formula & system & functional & remark & in-plane cation–anion polar displacement magnitude δ∥ at the film center [angstrom] & abs. OOP polar displacement, cations vs. anions, film center [angstrom] \\
\hline
a free-standing (112) film of 8 cation layers cut from tetragonal (P42/nmc) Hf0.5Zr0.5O2 & indexed on a 3.6 × 3.6 × 5.2 Å cell, Hf and Zr in alternate planes, with 3 × (O added as a peroxide) on each face per 37 Å² cell & r²SCAN+rVV10 & not checked against measurements & 0.035 & 0.002 \\